Computed values

formula, symmetry, theory, computed electronic band gap [eV]
Sr4GeTe2, "I-42d, No. 122", HSE06, 1.55